| Formula | Case | Theory | Remark | Transition level above valence band of 4H-SiC (-1/-2) [eV] |
|---|---|---|---|---|
| substitutional C on the Si site near the SiO₂/4H-SiC(11̄00) interface | depth 1.3 Å on the 4H-SiC side of interface 2, 3C+1O coordination | TASK | one site in one model; a metastable level in HSE06; the same calculation in HSE06 missed its lab check | 2.81 |